DFT results

[r2SCAN] trigonal HfTa3C2 (0001) surface (P-3m1, No. 164): adsorption energy of H by r2SCAN = -1.468 eV
[r2SCAN] cubic Ti2Ni (110) surface (Fd-3m, No. 227): adsorption energy of H by r2SCAN = -1.29 eV, adsorption energy of S by r2SCAN = -3.872 eV, adsorption energy of H less that of S by r2SCAN = 2.58 eV
[r2SCAN] orthorhombic MgCoO3 (011) surface (Cmcm, No. 63): adsorption energy of H by r2SCAN = -2.20 eV, adsorption energy of CH3 by r2SCAN = -1.06 eV, adsorption energy of H less that of CH3 by r2SCAN = -1.15 eV
[r2SCAN] tetragonal V2O(PO4) (I4_1/amd, No. 141), (001) slab, slab: large: adsorption energy of H by r2SCAN = -0.34 eV
[r2SCAN] hexagonal LaNi4Ga6 (20-21) surface (P-6m2, No. 187): adsorption energy of H by r2SCAN = -0.50 eV, adsorption energy of CO by r2SCAN = -1.846 eV, adsorption energy of H less that of CO by r2SCAN = 1.34 eV
[r2SCAN] TaSiAs (P4/nmm), (001) surface: adsorption energy of H by r2SCAN = -0.09 eV, adsorption energy of OH by r2SCAN = 0.334 eV, adsorption energy of H less that of OH by r2SCAN = -0.43 eV
[r2SCAN] trigonal AlIr2O6 (10-10) surface (P321, No. 150): adsorption energy of H by r2SCAN = -1.49 eV, adsorption energy of CH3 by r2SCAN = -0.23 eV, adsorption energy of H less that of CH3 by r2SCAN = -1.25 eV
[r2SCAN] cubic MnFe14Si (110) surface (Pm-3m, No. 221), slab: large: adsorption energy of H by r2SCAN = -0.78 eV, adsorption energy of CH3 by r2SCAN = 0.09 eV, adsorption energy of H less that of CH3 by r2SCAN = -0.87 eV
[r2SCAN] CsCl-type RhIn (Pm-3m), (110) surface: adsorption energy of H by r2SCAN = -0.44 eV, adsorption energy of S by r2SCAN = -1.158 eV, adsorption energy of H less that of S by r2SCAN = 0.72 eV
[r2SCAN] Ta2AlC MAX phase (P63/mmc), (0001) surface: adsorption energy of H by r2SCAN = -1.308 eV
[r2SCAN] cubic Cr (elemental chromium) (Im-3m, No. 229), (110) slab: adsorption energy of H by r2SCAN = -0.87 eV, adsorption energy of N by r2SCAN = -1.63 eV, adsorption energy of H less that of N by r2SCAN = 0.75 eV
[r2SCAN] tetragonal LaTiN2 (001) surface (P4/nmm, No. 129), slab: large: adsorption energy of H by r2SCAN = -0.70 eV, adsorption energy of OH by r2SCAN = -2.258 eV, adsorption energy of H less that of OH by r2SCAN = 1.55 eV
[r2SCAN] orthorhombic Ca7Sn3O2 (010) surface (Cmmm, No. 65): adsorption energy of H by r2SCAN = -0.25 eV
[r2SCAN] LaSnBi (Cmcm), (010) surface, slab: large: adsorption energy of H by r2SCAN = -0.32 eV
[r2SCAN] orthorhombic CeHf2N4 (130) surface (Cmcm, No. 63): adsorption energy of H by r2SCAN = -1.20 eV
[r2SCAN] monoclinic HfZr2C2 (10-1) surface (C2/c, No. 15): adsorption energy of H by r2SCAN = -0.87 eV
[r2SCAN] orthorhombic Ca2Ir2O7 (110) surface (Imma, No. 74), slab: large: adsorption energy of H by r2SCAN = -1.765 eV
[r2SCAN] monoclinic Cr2VTe4 (20-1) surface (C2/m, No. 12): adsorption energy of H by r2SCAN = 0.60 eV, adsorption energy of OH by r2SCAN = 0.116 eV, adsorption energy of H less that of OH by r2SCAN = 0.48 eV
[r2SCAN] Heusler ScNi2Sn (110) surface (Fm-3m, No. 225), slab: large: adsorption energy of H by r2SCAN = -0.941 eV
[r2SCAN] orthorhombic Pd3Ge2 (130) surface (Cmcm, No. 63): adsorption energy of H by r2SCAN = -0.17 eV
[r2SCAN] orthorhombic K2AuAs (100) surface (Cmcm, No. 63): adsorption energy of H by r2SCAN = 0.80 eV, adsorption energy of O by r2SCAN = 0.27 eV, adsorption energy of H less that of O by r2SCAN = 0.53 eV
[r2SCAN] orthorhombic Cu2NiO3 (100) surface (Pmmn, No. 59), slab: large: adsorption energy of H by r2SCAN = -0.86 eV
[r2SCAN] HfTa2C3 (Immm): adsorption energy of H by r2SCAN = 0.186 eV
[r2SCAN] FeIr2 (Immm), (110) surface: adsorption energy of H by r2SCAN = -0.62 eV, adsorption energy of O by r2SCAN = 0.12 eV, adsorption energy of H less that of O by r2SCAN = -0.74 eV